Simulation summary

[r²SCAN] Nb14VPt (P4/mmm): average QTAIM atomic volume of Nb = 17.4 Å³, average QTAIM atomic volume of V = 13.7 Å³, average QTAIM atomic volume of Pt = 23.2 Å³
[r2SCAN+U+rVV10] MnPmCsBr6 (P312): effective density of states at the valence band edge at 300 K = 3.7e+20 cm⁻³, energy offset ΔE to the next same-spin valence band = 0.00 eV, energy separation between the spin-up and spin-down valence-band maxima = 0.62 eV
[r²SCAN] MgCeSr2S5 (Cmc2_1): distance between the nearest magnesium and sulfur atoms = 2.38 Å, distance between the nearest cerium and sulfur atoms = 2.70 Å, distance between the nearest strontium and sulfur atoms = 2.96 Å
[r²SCAN] Sc2FeAuC (P4/mmm): absorptive part of the interband relative permittivity at 3 eV = 11, absorptive part of the interband relative permittivity at 5 eV = 7.4
[HSE] C8H8Cl2N4Pd (P-1): calculated E_g = 3.6 eV
[r²SCAN] AlRbH2 (Pnma): magnitude of C_Q(Al) = 7.65 MHz, highest zero-field quadrupole resonance frequency of the Al nuclei = 2.20 MHz
[r²SCAN] Zn3Pt4Ti2 (C2/m): V/N = 15 A^3/atom
[r²SCAN] Ga2Cu7Ca3 (R-3m): absorptive part of the interband relative permittivity at 3 eV = 6.6, absorptive part of the interband relative permittivity at 5 eV = 5.3
[HSE] TaBaKO4 (I4mm): calculated smallest valence-to-conduction band separation at the same k-point = 3.83 eV, calculated electronic band gap E_g with SOC included = 3.51 eV, calculated smallest direct gap including spin–orbit coupling (SOC) = 3.77 eV
[r2SCAN+rVV10 shifted to the HSE06 gap] CsMnAs (P4/nmm): zero-frequency electronic refractive index = 2.75, electronic contribution to the dielectric constant = 7.58, RI at 589 nm = 3.28, zero-frequency electronic birefringence Δn(0) = 0.199, Δn(589 nm) = 0.361, optical absorption edge at 1 μm⁻¹ (direct transitions only) = 1.79 eV
[r²SCAN] In2RhLa8 (C2/m): bulk modulus K = 42 GPa
[r²SCAN] Ca2IrGe2 (C2/m): bulk modulus K = 72 GPa
[r2SCAN shifted to the HSE06 gap] Ba2AlTaO6 (barium aluminum tantalate) (R-3m): optical absorption edge at 1 μm⁻¹ (direct transitions only) = 5.44 eV, calculated energy difference ΔE (absorption onset minus band gap) = 0.56 eV, optical absorption edge at 10 μm⁻¹ (direct transitions only) = 5.87 eV, direct optical absorption coefficient α at λ = 589 nm = 0.00 per μm, limiting efficiency of a 0.5-micrometre-thick solar cell based on the direct absorption spectrum = 0.0 %
[r²SCAN] AlZn2BaSi (Imm2): R(450 nm) = 56 %, R(550 nm) = 53 %, R(633 nm) = 49 %, R(650 nm) = 48 %
[r²SCAN] Zn3TiMg2 (P4/mmm): average QTAIM atomic volume of Mg = 6.3 Å³, average QTAIM atomic volume of Ti = 12.5 Å³, average QTAIM atomic volume of Zn = 24.6 Å³
[r²SCAN] ordered Sn0.5Si0.5F3 (C2/c): average QTAIM atomic volume of Sn = 20.0 Å³, average QTAIM atomic volume of Si = 2.3 Å³, average QTAIM atomic volume of F = 13.3 Å³
[r²SCAN] YIn2CrS6 (R3): bulk modulus K = 84 GPa
[r2SCAN shifted to the HSE06 gap] RbC4O2N2H3S (C2/m): optical absorption edge at 1 μm⁻¹ (direct transitions only) = 3.99 eV, calculated energy difference ΔE (absorption onset minus band gap) = 0.01 eV, optical absorption edge at 10 μm⁻¹ (direct transitions only) = 4.03 eV, direct optical absorption coefficient α at λ = 589 nm = 0.00 per μm, limiting efficiency of a 0.5-micrometre-thick solar cell based on the direct absorption spectrum = 0.0 %
[r²SCAN] BiTa3(PO4)6 (R3): rigidity modulus = 35.1 GPa, tensile modulus = 87.6 GPa, lateral contraction ratio ν = 0.25, ρ_calc = 4.43 g/cc, incompressibility K = 57.7 GPa, elastic anisotropy index Aᵁ = 1.3
[r²SCAN] L12-ordered CuPt3: Drude plasma frequency = 6.56 eV, root-mean-square Fermi velocity = 5.49 ×10⁵ m/s, electrical resistivity times electron MFP = 7.06 ×10⁻¹⁶ Ω m²
[r2SCAN+rVV10] Na3PaPu2Te6 (C2/m): average QTAIM atomic volume of Na = 10.2 Å³, average QTAIM atomic volume of Pa = 23.6 Å³, average QTAIM atomic volume of Pu = 23.9 Å³, average QTAIM atomic volume of Te = 48.1 Å³
[r²SCAN] RhNiTi4 (P4/mmm): Drude plasma frequency = 3.82 eV, root-mean-square Fermi velocity = 3.70 ×10⁵ m/s, electrical resistivity times electron MFP = 12.9 ×10⁻¹⁶ Ω m², smallest intraband plasma frequency = 2.87 eV, plasma frequency along the direction where it is highest = 4.22 eV, resistivity × MFP along the best axis = 10.7 ×10⁻¹⁶ Ω m²
[r²SCAN] PtCsF6 (R-3m): V/N = 19 A^3/atom
[r²SCAN] cubic strontium magnesium molybdate: bulk modulus K = 144 GPa